Simulation summary

orthorhombic InZn2NO2 in Cmc21 by PBEsol+U => cell volume per atom 12.2 Å³/atom
orthorhombic AlPtTa in Imma by DFT-PBEsol => cell volume per atom 15.4 Å³/atom
orthorhombic BeHg4S4Te in Imm2 by DFT-PBEsol => cell volume per atom 24.3 Å³/atom
VFe2Rh in I4/mmm by MACE-MPA-0 (machine-learned potential) => cell volume per atom 12.7 Å³/atom
rhombohedral Sn2HfSe6 in R-3 by r²SCAN+D3(BJ) => cell volume per atom 26.4 Å³/atom
monoclinic Pb6S5Se in C2/m by PET-MAD-S 1.6 (machine-learned potential) => cell volume per atom 27.2 Å³/atom
monoclinic NbHfSi2O7 in C2 by hybrid DFT (HSE06) => cell volume per atom 11.8 Å³/atom
RbCd5 in P6/mmm by PET-MAD-S 1.6 (machine-learned potential) => cell volume per atom 26.9 Å³/atom